Simulation summary

monoclinic SnAg4Pd (No. 12); HSE12s; density of states within about 0.2 eV of the Fermi level 0.255 states/eV per atom
trigonal Fe3La2 (No. 164); DFT (LDA); density of states within about 0.2 eV of the Fermi level 1.213 states/eV per atom; spin polarisation near the Fermi level 5.40 %; largest spin moment on one atom 1.494 μB
α-CV2, (0 0 1)-oriented surface, 10.0 Å slab; DFT-r2SCAN; density of states within about 0.2 eV of the Fermi level 0.448 states/eV per atom
monoclinic Hf5CN4 (No. 12), (1 0 0)-oriented surface, 4.6 Å slab; DFT-r2SCAN (remark: doubtful); density of states within about 0.2 eV of the Fermi level 0.401 states/eV per atom
orthorhombic Ni7Pt3 (No. 25), (1 1 0)-oriented surface, 8.4 Å slab; N12; density of states within about 0.2 eV of the Fermi level 1.727 states/eV per atom; spin polarisation near the Fermi level -64.71 %; largest spin moment on one atom 0.750 μB
tetragonal Cu5Au4Pt (No. 123), (1 1 0)-oriented surface, 7.9 Å slab; DFT-r2SCAN (remark: doubtful); density of states within about 0.2 eV of the Fermi level 0.346 states/eV per atom
rhombohedral HfSc2Mg (No. 166), (10-10)-oriented surface, 3.7 Å slab; HSE12 (remark: doubtful: a label or description may not fit the structure that was computed); density of states within about 0.2 eV of the Fermi level 1.188 states/eV per atom
trigonal Mg2B (No. 164), (11-20)-oriented surface, 6.3 Å slab; rVV10; density of states within about 0.2 eV of the Fermi level 0.389 states/eV per atom
tetragonal AgTiZr (No. 107); DFT (LDA); density of states within about 0.2 eV of the Fermi level 0.776 states/eV per atom; mean Fermi velocity 3.162 10⁵ m/s
hexagonal Al3Ga2CuY3 (No. 189), (10-10)-oriented surface, 12.0 Å slab; vdW-DF2; density of states within about 0.2 eV of the Fermi level 0.487 states/eV per atom
rhombohedral Al3Cu3Ni (No. 160), (11-20)-oriented surface, 5.4 Å slab; DFT-r2SCAN; density of states within about 0.2 eV of the Fermi level 0.428 states/eV per atom
orthorhombic Al5AuIrLa (No. 44), (0 1 0)-oriented surface, 11.0 Å slab; BLYP; density of states within about 0.2 eV of the Fermi level 0.423 states/eV per atom
tetragonal AlIn2Zr (No. 139); DFT (LDA); density of states within about 0.2 eV of the Fermi level 0.349 states/eV per atom; mean Fermi velocity 6.265 10⁵ m/s
CrW, (001) surface slab, roughly 12 angstroms thick; DFT (LDA); density of states within about 0.2 eV of the Fermi level 1.038 states/eV per atom
ZnIrScY, (110) surface slab, around 10 angstroms thick, outermost scandium swapped out for zirconium; DFT-r2SCAN; density of states within about 0.2 eV of the Fermi level 0.700 states/eV per atom
AgHfSc, (001) surface slab, t_film ≈ 12 Å, surface ∥ parent {001}_tet, Y replacing the outermost Sc; DFT-HSE06; density of states within about 0.2 eV of the Fermi level 1.055 states/eV per atom
Cu2GeSeTe2 (Imm2), (100) surface, 8.5 Å film; DFT-r2SCAN (remark: doubtful); density of states within about 0.2 eV of the Fermi level 0.350 states/eV per atom
tetragonal RhCrTi2 (No. 123), (1 1 0)-oriented surface, 4.2 Å slab; r2SCAN+rVV10; density of states within about 0.2 eV of the Fermi level 1.377 states/eV per atom
monoclinic Pd5Fe2 (No. 15), (0 0 1)-oriented surface, 3.5 Å slab; DFT-PBEsol; density of states within about 0.2 eV of the Fermi level 0.915 states/eV per atom; spin polarisation near the Fermi level -52.01 %
AuSn3Sb (P21/c), (100) surface, 9.6 Å film; DFT-r2SCAN; density of states within about 0.2 eV of the Fermi level 0.463 states/eV per atom
tetragonal CrBaS2 (No. 129), (0 0 1)-oriented surface, 9.0 Å slab; r2SCAN+rVV10; density of states within about 0.2 eV of the Fermi level 0.119 states/eV per atom; spin polarisation near the Fermi level 99.78 %; largest spin moment on one atom 3.432 μB
tetragonal Rh2NpGe2 (No. 139), (1 0 0)-oriented surface, 6.1 Å slab; DFT-r2SCAN (remark: doubtful: the cell isn't fully relaxed); density of states within about 0.2 eV of the Fermi level 0.979 states/eV per atom; spin polarisation near the Fermi level 58.68 %; largest spin moment on one atom 4.034 μB
tetragonal Hf2CN (No. 141), (0 0 1)-oriented surface, 9.1 Å slab; DFT-HSE06; density of states within about 0.2 eV of the Fermi level 0.130 states/eV per atom
tetragonal Ir5Mo4V (No. 123), (1 1 0)-oriented surface, 5.8 Å slab; DFT-HSE06; density of states within about 0.2 eV of the Fermi level 0.759 states/eV per atom